DFT results

Within r²SCAN, a neutral Mg vacancy (VMg) in cubic Cu1 Mg1 Rh1 Zr1 in F-43m (32-atom supercell, referenced to the pure elements) is found to have a defect formation energy of 2.44 eV.
A neutral Se-on-Te antisite defect (SeTe) (site 5 of 5) in a sheet of Ga4 In2 Se1 Te5 (cell size N_atoms = 36) was studied in HSE (remark: doubtful), where its EA equals 3.41 eV.
Within r²SCAN+rVV10, the (001) surface of YNi2Zn in Pmma (6.5 Å film) is found to have a work function of 3.60 eV.
The (100) surface of monoclinic Cl1 Eu1 O3 Ti1 in C2/m (slab thickness = 9.3 Å) was studied in HSE, where its total magnetic moment per atom equals 1.00 μB/atom.
The (10-10) surface of trigonal Co1 Ni3 Pt2 in P-3m1 (slab thickness = 4.6 Å) was studied in HSE, where its density of states within about 0.2 eV of the Fermi energy equals 0.374 states/eV per atom and its spin polarization near the Fermi level equals -25.76 %.
The (110) surface of tetragonal Co1 Fe3 Ni1 in P4mm (slab thickness = 3.5 Å) was studied in vdW-DF-C09 (remark: doubtful: it includes the strain energy of another functional's geometry), where its E_surf equals 3.15 J/m2.
A neutral Te vacancy (VTe) (next to 2 Sn, 1 Te and 1 Ti) in monoclinic S4 Sn3 Te4 Ti1 in C2/m (36-atom supercell, referenced to the pure elements) was studied in GGA-PBEsol, where its defect formation energy equals 0.60 eV.
Within HSE, a neutral O vacancy (site 3 of 8) in BaSr3Zr4O12 in Pm (40-atom cell, from the pure elements) (remark: doubtful: it includes the strain energy of another functional's geometry) is found to have a defect formation energy of 6.72 eV.
Within PET-OMat-S (machine-learned potential), Cu3Au-type MnNi3 is found to have a bulk modulus B_0 of 178 GPa.
Sc on the Zr site (ScZr) in WC-type ZrTe (1 out of 18) was studied in rMS-RPBEl, where its density of states within about 0.4 eV of the Fermi energy equals 0.324 states/eV per atom.
A neutral Sc-on-Pt antisite defect (ScPt) (next to 2 Si) in triclinic Pt7 Sc3 Si4 in P-1 (cell size N_atoms = 28) was studied in r²SCAN, where its largest displacement magnitude among host-lattice atoms equals 0.202 angstrom.
Within r²SCAN+SOC, Ta3TiVC5 in R3m is found to have a density of states within about 0.4 eV of the Fermi energy of 0.343 states/eV per atom.